| formula | symmetry | system | functional | remark | result |
|---|---|---|---|---|---|
| wurtzite AlN | P63mc | Al on N's site, charge +4 | DFT (r2SCAN) | such values missed their lab check; metastable, as the same atoms form a lower defect | initial-state N 1s binding-energy shift from the perfect crystal (mean over 2 atoms 2.4 Å from the defect's centre) 2.96 eV; initial-state N 1s binding-energy shift from the perfect crystal (mean over 2 atoms 2.5 Å from the defect's centre) 2.94 eV; initial-state N 1s binding-energy shift from the perfect crystal (one atom 3.5 Å from the defect's centre) 2.12 eV; initial-state N 1s binding-energy shift from the perfect crystal (mean over 2 atoms 3.7 Å from the defect's centre) 1.72 eV; initial-state N 1s binding-energy shift from the perfect crystal (one atom 3.9 Å from the defect's centre) 1.72 eV; initial-state N 1s binding-energy shift from the perfect crystal (one atom 4.4 Å from the defect's centre) 2.75 eV |
| h-BN | P63/mmc | C on N's site next to Si on B's site, at the measured lattice, charge 0 | DFT (r2SCAN) | such values missed their lab check | initial-state N 1s binding-energy shift from the perfect crystal (mean over 2 atoms 2.2 Å from the defect's centre) 0.27 eV; initial-state N 1s binding-energy shift from the perfect crystal (mean over 2 atoms 2.6 Å from the defect's centre) -0.03 eV; initial-state N 1s binding-energy shift from the perfect crystal (mean over 2 atoms 3.1 Å from the defect's centre) -0.35 eV; initial-state N 1s binding-energy shift from the perfect crystal (one atom 3.7 Å from the defect's centre) 0.37 eV |
| wurtzite GaN | No. 186 | arsenic atom occupying a nitrogen lattice site next to a lithium interstitial, charge +1 | DFT (r2SCAN) | such values missed their lab check | initial-state N 1s binding-energy shift from the perfect crystal (mean over 2 atoms 2.4 Å from the defect's centre) 0.62 eV; initial-state N 1s binding-energy shift from the perfect crystal (mean over 2 atoms 2.7 Å from the defect's centre) 0.52 eV; initial-state N 1s binding-energy shift from the perfect crystal (one atom 3.2 Å from the defect's centre) 0.65 eV; initial-state N 1s binding-energy shift from the perfect crystal (one atom 4.5 Å from the defect's centre) 0.22 eV |